{"compound": "SiH2I2 on the Mo/Si-terminated (110) surface of tetragonal MoSi2", "method": "detailed balance with unit sticking on r2SCAN+rVV10//rev-vdW-DF2", "remark": "the same calculation in rev-vdW-DF2 missed its lab check on binding energies", "log10 of the desorption rate constant in s⁻¹ (200 °C)": -12.1, "log10 of the desorption rate constant in s⁻¹ (300 °C)": -7.0, "log10 of the desorption rate constant in s⁻¹ (400 °C)": -3.6}